DFT results

With PBE, we obtain for the (11-20) surface plane of ordered Mg₀.₅Zn₀.₅O in #156 (8.2 Å film) an E_vac − E_VBM of 5.4 eV. Calculations on a sheet of InBiSb4Se6Te3 with PBEsol (remark: doubtful) yield an E_vac − E_VBM of 5.4 eV. Calculations on the (0001) surface plane of alpha-quartz SiO₂ in #154 (14.7 Å film) with r2SCAN yield an E_vac − E_VBM of 8.8 eV. As measured, SiO2 (amorphous) has an ionisation energy of 9.4 eV. With LDA, we obtain for a sheet of HfZrSnSe₆ in #8 (2 layers) an E_vac − E_VBM of 5.9 eV. With TPSS, we obtain for a sheet of GeSSe in #156 (2 layers) (remark: doubtful) an E_vac − E_VBM of 6.0 eV. With PBEsol, we obtain for the (100) surface plane of In₂GaAs₃ in #119 (8.4 Å film) an E_vac − E_VBM of 4.9 eV. Calculations on the (100) surface plane of SnPtTe₄ in #12 (5.5 Å film) with PBEsol yield an E_vac − E_VBM of 5.0 eV. Calculations on a sheet of MgSnI₄Br₂ with LDA yield an E_vac − E_VBM of 6.8 eV.